Calculated properties

Calculations on LuAgSSe (R-3m) (+1.5% biaxial strain in the (11-20) plane) with DFT (PBEsol) yield a lowest optical phonon frequency at Γ (imaginary shown as negative) of 47.37 cm-1, an average high-frequency dielectric constant of 9.220 and a direction-averaged n(0) of 3.036.
With DFT (r2SCAN), we obtain for orthorhombic W2InGaO8 (Imm2) a lowest optical phonon frequency at Γ (imaginary shown as negative) of 88.94 cm-1.
With r²SCAN+D4, we obtain for cubic Cs2SrCdCl6 (Fm-3m) ((110) biaxial strain, ε = +0.8%) a lowest optical phonon frequency at Γ (imaginary shown as negative) of -28.79 cm-1, an average high-frequency dielectric constant of 2.730 and a direction-averaged n(0) of 1.652.
With hybrid DFT (HSE06), we obtain for ZrGa2-type TiAl2 a lowest optical phonon frequency at Γ (imaginary shown as negative) of 226.7 cm-1.
Calculations on Cd6Te5Se (Cm) with DFT (r2SCAN) yield a lowest optical phonon frequency at Γ (imaginary shown as negative) of 26.55 cm-1.
With DFT (r2SCAN), we obtain for Cu2CaGeTe4 (I-42m) (-0.8% biaxial strain in the (100) plane) a lowest optical phonon frequency at Γ (imaginary shown as negative) of 25.25 cm-1.
Calculations on triclinic SnPb2O4 (P1) ((001) biaxial strain, ε = +3%) with r²SCAN+rVV10 yield a lowest optical phonon frequency at Γ (imaginary shown as negative) of 51.57 cm-1.
Calculations on cubic CrFeCoPb (F-43m) with DFT (PBEsol) yield a lowest optical phonon frequency at Γ (imaginary shown as negative) of 182.7 cm-1.
With r²SCAN+D3(BJ), we obtain for stibnite antimony trisulfide (Pnma) (uniaxially strained by +1% along [001]) a lowest optical phonon frequency at Γ (imaginary shown as negative) of 23.94 cm-1.
With DFT (r2SCAN), we obtain for cubic RuPd3 (Pm-3m) a lowest optical phonon frequency at Γ (imaginary shown as negative) of 155.5 cm-1, a λ of 0.387 and a conduction-electron mean free path at 300 K of 6.131 nm.
With hybrid DFT (HSE06), we obtain for trigonal SrBiAsO6 (P312) ((0001) biaxial strain, ε = -2.4%) a lowest optical phonon frequency at Γ (imaginary shown as negative) of 114.4 cm-1.
Calculations on cubic TiPdPtGa (F-43m) (lattice parameters set to TiPdNiGa values) with DFT (PBEsol) yield a lowest optical phonon frequency at Γ (imaginary shown as negative) of 90.34 cm-1.
Calculations on HgSbP (Cm) (+0.8% uniaxial strain along [010]) with rVV10 yield a lowest optical phonon frequency at Γ (imaginary shown as negative) of 27.10 cm-1.
Calculations on BeZn3Se4 (Pm) with DFT (r2SCAN) yield a lowest optical phonon frequency at Γ (imaginary shown as negative) of 58.21 cm-1, an average high-frequency dielectric constant of 6.108 and a direction-averaged n(0) of 2.471.
Calculations on dolomite CaMgC2O6 (uniaxially strained by +1% along [0001]) with DFT (PBEsol) yield a lowest optical phonon frequency at Γ (imaginary shown as negative) of 148.5 cm-1, a Tr(κL)/3 at 300 K of 6.788 W/(m K), a κph(300 K) perpendicular to the c axis of 7.204 W/(m K), a c-axis component of the lattice thermal conductivity tensor at 300 K of 5.956 W/(m K) and a directionally averaged lattice thermal conductivity at 300 K without isotope scattering of 6.829 W/(m K). In experiments on unstrained CaMgC2O6 (dolomite, R-3), the thermal conductivity is 5.3 W/(m K) (293 K), the thermal conductivity is 4.7 W/(m K) (single crystal, in the basal plane, 298 K) and the thermal conductivity is 4.3 W/(m K) (single crystal, along c, 298 K).
With SevenNet-0 (machine-learned potential), we obtain for tetragonal IrPd5As (P4/mmm) a lowest optical phonon frequency at Γ (imaginary shown as negative) of 65.68 cm-1.
Calculations on monoclinic GaAlBiSb (Cc) with DFT (PBEsol) yield a lowest optical phonon frequency at Γ (imaginary shown as negative) of 41.39 cm-1.
Calculations on orthorhombic Cd2Zn2SeTe3 (Pmm2) with PET-OMat-S (machine-learned potential) yield a lowest optical phonon frequency at Γ (imaginary shown as negative) of 38.74 cm-1, a Tr(κL)/3 at 300 K of 4.470 W/(m K) and a directionally averaged lattice thermal conductivity at 300 K without isotope scattering of 4.548 W/(m K).
With rev-vdW-DF2, we obtain for wurtzite InN (P63mc) (+4.5% shear strain between [1-100] and [0001]) a lowest optical phonon frequency at Γ (imaginary shown as negative) of 78.82 cm-1.
With DFT (r2SCAN), we obtain for monoclinic K2ThCu2S4 (C2/m) (at p = 3 GPa) a lowest optical phonon frequency at Γ (imaginary shown as negative) of 80.03 cm-1.
Calculations on InAl3SbAs3 (P3m1) (+1.5% biaxial strain in the (10-10) plane) with DFT (PBEsol) yield a lowest optical phonon frequency at Γ (imaginary shown as negative) of 37.80 cm-1.
With DFT (r2SCAN), we obtain for Ag2CdGeS4 (I-42m) a lowest optical phonon frequency at Γ (imaginary shown as negative) of 34.85 cm-1.
With PET-OMat-S (machine-learned potential), we obtain for hexagonal Li2Sr2PAs (P-6m2) a lowest optical phonon frequency at Γ (imaginary shown as negative) of 88.05 cm-1.
Calculations on Ta6C5 (C2/m) (-1% biaxial strain in the (001) plane) with DFT (r2SCAN) yield a lowest optical phonon frequency at Γ (imaginary shown as negative) of 117.6 cm-1.
Calculations on MoPt2-type VPt2 (under biaxial strain of +2% in the (001) plane, other dimensions fixed) with MEAM (force field) yield a lowest optical phonon frequency at Γ (imaginary shown as negative) of 110.9 cm-1.
Calculations on rhombohedral PbLaZnNbO6 (R3) with DFT (PBEsol) yield a lowest optical phonon frequency at Γ (imaginary shown as negative) of 83.08 cm-1, an average high-frequency dielectric constant of 5.968, a direction-averaged n(0) of 2.443 and a signed birefringence (nε − nω) of -0.016.
With HSE06+D3, we obtain for rhombohedral tungsten hexachloride (R-3) (at p = 4 GPa) a lowest optical phonon frequency at Γ (imaginary shown as negative) of 96.28 cm-1.
Calculations on monoclinic TaAu5 (C2/m) (at p = 9 GPa) with PET-OMAD-S (machine-learned potential) yield a lowest optical phonon frequency at Γ (imaginary shown as negative) of 48.80 cm-1.
With PET-OMAD-S (machine-learned potential), we obtain for CaIrRuSi2 (I-4m2) a lowest optical phonon frequency at Γ (imaginary shown as negative) of 159.8 cm-1.
With hybrid DFT (HSE06), we obtain for V2MoFe (Fm-3m) a lowest optical phonon frequency at Γ (imaginary shown as negative) of 232.6 cm-1.
With PET-OMat-S (machine-learned potential), we obtain for orthorhombic MgGe2S2Se (Immm) a lowest optical phonon frequency at Γ (imaginary shown as negative) of -126.2 cm-1.
Calculations on monoclinic Zn3CdO2S2 (C2) (under biaxial strain of +3% in the (001) plane, other dimensions fixed) with DFT (r2SCAN) yield a lowest optical phonon frequency at Γ (imaginary shown as negative) of 83.26 cm-1.